| compound | symmetry | system | theory | result |
|---|---|---|---|---|
| SnS2 (tin sulfide) | Fd-3m | point defect Zn(i) | the study of a defect (r2SCAN, against HSE06's band edges) | defect formation energy E_f (EF at midgap, most favorable chemical potentials) -0.66 eV; ΔEf of the interstitial (EF at mid-gap, μ of the pure element) -2.15 eV |
| In4Sn3O12 | P-1 | interstitial B | the study of a defect (r2SCAN, against HSE06's band edges) | defect formation energy E_f (EF at midgap, most favorable chemical potentials) -2.35 eV; ΔEf of the interstitial (EF at mid-gap, μ of the pure element) -4.96 eV |
| AcH2I | P-3m1 | point defect v(H) | the study of a defect (r2SCAN+rVV10, against HSE06's band edges) | defect formation energy E_f (EF at midgap, most favorable chemical potentials) -0.06 eV |
| As16S17 | P1 | vanadium substitutional on As | the study of a defect (r2SCAN+rVV10, against HSE06's band edges) | defect formation energy E_f (EF at midgap, most favorable chemical potentials) 1.43 eV |
| CdZn4Te4Se | Imm2 | point defect N(Se) | the study of a defect (r2SCAN+rVV10, against HSE06's band edges) | defect formation energy E_f (EF at midgap, most favorable chemical potentials) 1.63 eV; formation energy of the defect on its preferred site (Fermi level at midgap, most favourable chemical potentials) 1.63 eV |
| PtS2 (platinum sulfide) | P-3m1 | point defect Li(i) | the study of a defect (r2SCAN+rVV10, against HSE06's band edges) | defect formation energy E_f (EF at midgap, most favorable chemical potentials) 0.54 eV; ΔEf of the interstitial (EF at mid-gap, μ of the pure element) -1.58 eV |
| Al4SnO7 (aluminum tin oxide) | Pmn2_1 | point defect Fe(i) | the study of a defect (r2SCAN, against HSE06's band edges) | defect formation energy E_f (EF at midgap, most favorable chemical potentials) 1.37 eV; ΔEf of the interstitial (EF at mid-gap, μ of the pure element) 1.28 eV |
| InGa2As3 | Cc | Ca on In's site | the study of a defect (r2SCAN+rVV10, against HSE06's band edges) | defect formation energy E_f (EF at midgap, most favorable chemical potentials) 1.79 eV; formation energy of the defect on its preferred site (Fermi level at midgap, most favourable chemical potentials) 1.79 eV |
| AlSiCN | P3m1 | point defect Mg(i) | the study of a defect (r2SCAN, against HSE06's band edges) | defect formation energy E_f (EF at midgap, most favorable chemical potentials) 5.22 eV; ΔEf of the interstitial (EF at mid-gap, μ of the pure element) 5.22 eV |
| AgZn3GaS5 (silver zinc gallium sulfide) | P1 | point defect Bi(S) | the study of a defect (r2SCAN, against HSE06's band edges) | defect formation energy E_f (EF at midgap, most favorable chemical potentials) 2.69 eV |
| Zn3BeS4 (zinc beryllium sulfide) | R3m | point defect Sb(S) | the study of a defect (r2SCAN, against HSE06's band edges, with one trapped carrier's self-interaction removed) | defect formation energy E_f (EF at midgap, most favorable chemical potentials) 1.34 eV |
| ordered Hg0.25Zn0.75Te | Pmn2_1 | point defect As(Te) | the study of a defect (r2SCAN+rVV10, against HSE06's band edges) | defect formation energy E_f (EF at midgap, most favorable chemical potentials) 0.28 eV; formation energy of the defect on its preferred site (Fermi level at midgap, most favourable chemical potentials) 0.28 eV |